Calculated properties

| Formula | System | Functional | Remark | Result |
|---|---|---|---|---|
| bare InAs(110) | reaction N2H4 → NHNH2* + H* (dissociative adsorption), 1.57 nm² cell | HSE06-D3(BJ)//r²SCAN+rVV10 | not checked against measurements | reactant adsorption energy (negative if bound) -1.25 eV; energy of reaction, from isolated reactants to product 0.66 eV; reaction energy for the lowest-energy site found, from separated reactants to product -0.26 eV |
| Ge(111) with one F on each top Ge atom | etch step (*Ge)3GeF + H2O(g) → (*Ge)3Ge(OH) + HF(g) (H2O replacing F), 1.25 nm² cell | HSE06-D3(BJ)//r²SCAN+rVV10 | not checked against measurements | reactant adsorption energy before reaction (negative means binding) -0.45 eV; overall reaction energy, separated reactants to separated products 0.09 eV; energy of the adsorbed products relative to the separated reactants, before desorption -0.25 eV; energy change on desorption of the gaseous product 0.35 eV |
| fivefold-coordinated site on ScF<sub>3</sub>(100) | ligand transfer F* + Si(CH3)3(NMe2) → NMe2* + SiF(CH3)3, which hands NMe2 to a top Sc atom (originally bonded to 5 F), 1.62 nm² cell | HSE06-D3(BJ)//r²SCAN+rVV10 | not checked against measurements | reactant adsorption energy before reaction (negative means binding) -1.66 eV; energy of the adsorbed products relative to the separated reactants, before desorption -0.45 eV; energy of the separated products relative to the separated reactants, in the most stable surface configuration found 0.14 eV |
| clean In<sub>0.5</sub>Ga<sub>0.5</sub>As(110) | etch step *InCl + HCl(g) → *InCl-Cl + H (on 1 As) (HCl splitting its H-Cl bond; once the site has reacted with 1 HCl), 1.46 nm² cell | HSE06-D3(BJ)//r²SCAN+rVV10 | not checked against measurements; the alloy is an ordered stand-in | E<sub>ads</sub> of the reactant (negative if bound) -0.67 eV |
| (101)-oriented alpha-cristobalite SiO<sub>2</sub> with a silanol number of 4.9 OH/nm2 (all single silanols) | reaction O-SiH(NMe2)(OH)* + H2O → O-SiH(OH)2* + HNMe2 (co-reactant's ligand exchange; following O-H* + SiH(NMe2)3 → O-SiH(NMe2)2* + HNMe2 and then O-SiH(NMe2)2* + H2O → O-SiH(NMe2)(OH)* + HNMe2; the grafted Si is bonded to one O of the surface), 1.63 nm² cell | HSE06-D3(BJ)//r²SCAN+rVV10 with a ωB97M-V cluster correction | not checked against measurements | E<sub>ads</sub> before reaction (negative = bound) -0.85 eV; overall reaction energy ΔE (isolated reactants → isolated products) 0.00 eV |
| bromine-passivated Si(100)-2×1 surface with one bromine atom on each dimer atom | etch step (*Si)2(*SiBr)SiBr + Cl2(g) → (*Si)2SiBrCl + *SiBrCl (Cl2 breaking the Si-Si dimer bond), 1.18 nm² cell | r²SCAN+rVV10 | not checked against measurements | E<sub>ads</sub> of the reactant (negative if bound) -0.20 eV; ΔE<sub>rxn</sub> from isolated reactants to product -0.93 eV |
| ZnF<sub>2</sub> (110) surface | ligand transfer F* + AlCl2(CH3) → Cl* + AlFCl(CH3), which hands Cl to a top Zn atom (originally bonded to 5 F), 1.65 nm² cell | ωB97M-V//r²SCAN+rVV10 | not checked against measurements | reactant adsorption energy before reaction (negative means binding) -2.69 eV; overall reaction energy, separated reactants to separated products -0.53 eV |
| β-phase Si<sub>3</sub>N<sub>4</sub>(0001) with surface densities of 6.0 nm⁻² for fluorine and 6.0 nm⁻² for NH | ligand transfer F* + HBr → Br* + HF, which hands Br to a top Si atom (originally bonded to 3 N and 1 F), 1.50 nm² cell | HSE06-D3(BJ)//r²SCAN+rVV10 | not checked against measurements | reactant adsorption energy before reaction (negative means binding) -0.29 eV; overall reaction energy, separated reactants to separated products 0.50 eV; energy of the adsorbed products relative to the separated reactants, before desorption 0.30 eV; energy change on desorption of the gaseous product 0.20 eV |
| hydroxylated bixbyite In2O3(111), with 3.4 bridging OH per nm² | reaction O-H* + AlCl3 → O-AlCl2* + HCl (first ligand exchange), 1.78 nm² cell | HSE06-D3(BJ)//r²SCAN+rVV10 | not checked against measurements | reactant adsorption energy (negative if bound) -3.37 eV; reaction energy ΔE, separated reactants → separated products -1.94 eV; E<sub>rxn</sub> at the most stable site found (separated products vs. separated reactants) -2.11 eV; E(adsorbed products) − E(separated reactants), before desorption -2.34 eV; ΔE<sub>des</sub> of the gaseous product 0.40 eV |
| β-phase ZrF<sub>4</sub>(-111) | ligand transfer F* + SnCl4 → Cl* + SnFCl3, which hands Cl to a top Zr atom (originally bonded to 6 F), 1.80 nm² cell | rev-vdW-DF2//r²SCAN+rVV10 | not checked against measurements | reactant adsorption energy before reaction (negative means binding) -0.42 eV; overall reaction energy, separated reactants to separated products 0.62 eV; energy of the adsorbed products relative to the separated reactants, before desorption 0.13 eV; energy change on desorption of the gaseous product 0.49 eV |
| OH-covered a-InGaZnO<sub>4</sub> with 6.9 OH sites per nm² | reaction O-H* + GaEt3 → O-GaEt2* + C2H6 (first ligand exchange), 1.16 nm² cell | HSE06-D3(BJ)//r²SCAN+rVV10 | not checked against measurements; one patch of a glass that a learned potential made | E<sub>ads</sub> before reaction (negative = bound) -1.55 eV; overall reaction energy ΔE (isolated reactants → isolated products) -2.27 eV; ΔE from infinitely separated reactants to infinitely separated products for the best of the sites tested -2.32 eV; energy of reaction with all products still adsorbed, relative to the isolated reactants -2.61 eV; energy required to desorb the gaseous product 0.34 eV |
| (11-20) surface of AlN, otherwise clean | reaction NH3(g) + C2H5* → NH2* + C2H6(g) (exchange with a surface group; the molecule's H atom bonds to the surface group's C atom, and the rest of the molecule stays on the surface) at a surface Al atom, a neighbouring N bears H, 1.07 nm² cell | rev-vdW-DF2//r²SCAN+rVV10 | not checked against measurements | E<sub>ads</sub> before reaction (negative = bound) -1.65 eV; overall reaction energy ΔE (isolated reactants → isolated products) -0.99 eV |
| fluorine-passivated Si<sub>0.5</sub>Ge<sub>0.5</sub>(100)-2×1 surface with a single F bonded to every dimer atom | etch step (*Ge)(*Si)(*SiF)GeF + HF(g) → (*Ge)(*Si)GeF2 + *SiHF (HF breaking the Ge-Si dimer bond), at the Ge that starts bonded to F at 1.75, Si at 2.40, Si at 2.47 and Ge at 2.44 Å, whose 2.47 Å bond breaks, 1.22 nm² cell | rev-vdW-DF2//r²SCAN+rVV10 | not checked against measurements; one random arrangement of the alloy | E<sub>ads</sub> of the reactant (negative if bound) -0.51 eV; ΔE<sub>rxn</sub> from isolated reactants to product -0.72 eV |
| hydroxylated α-Al2O3(0001), with 15.3 bridging OH per nm² | reaction O-TiCl3* + H2O → O-TiCl2(OH)* + HCl (co-reactant's ligand exchange; following O-H* + TiCl4 → O-TiCl3* + HCl; the grafted Ti is bonded to one O and two OH of the surface), 1.37 nm² cell | RPBE//r²SCAN+rVV10 | not checked against measurements | E<sub>ads</sub> before reaction (negative = bound) -0.34 eV; overall reaction energy ΔE (isolated reactants → isolated products) 0.15 eV; energy of reaction with all products still adsorbed, relative to the isolated reactants -0.05 eV; energy required to desorb the gaseous product 0.20 eV |
| clean anatase TiO<sub>2</sub>(101) | reaction SiCl4 → SiCl3* + Cl* (dissociative adsorption), 1.16 nm² cell | rev-vdW-DF2//r²SCAN+rVV10 | not checked against measurements | E<sub>ads</sub> before reaction (negative = bound) -0.55 eV; reaction energy ΔE<sub>r</sub> with respect to the isolated reactants -1.35 eV |
| a-AlOF | ligand transfer F* + SiBr4 → Br* + SiFBr3, which hands Br to a top Al atom (originally bonded to 4 F and 2 O), 1.39 nm² cell | r²SCAN+rVV10 | not checked against measurements; one site of one small amorphous model; the starting site has a lower form | reactant adsorption energy before reaction (negative means binding) -0.66 eV; overall reaction energy, separated reactants to separated products -0.19 eV; energy of the adsorbed products relative to the separated reactants, before desorption -0.06 eV |